First-principles data

PBEsol on r2SCAN+rVV10 geometries run on slab model of the antipolar orthorhombic Pbca ZrO2 (001) surface (free-standing, 6 cation layers), Miller indices referred to the 10.1 × 5.3 × 5.1 Å cell, unpassivated, 1 Si_Zr per 53 Å² surface cell, dopants in the second cation layer (remark: the same calculation in r2SCAN+rVV10 missed its lab check) finished: segregation energy relative to the film center (negative = favorable) = -1.359 eV per Si
PBEsol on r2SCAN+rVV10 geometries run on isolated slab with 6 metal-atom layers built from bulk ferroelectric Pca21 Hf0.5Zr0.5O2 in the (111) orientation, polar axis c, Hf and Zr in alternate planes, 1×2 cell, with 2 × (OH⁻ added on the positive face and H⁺ added on the negative face), doped with 1 Si for Hf per 91 Å² cell, dopants in the outermost cation layer at the polarization's negative face (remark: the same calculation in r2SCAN+rVV10 missed its lab check) finished: segregation energy relative to the film center (negative = favorable) = -1.353 eV per Si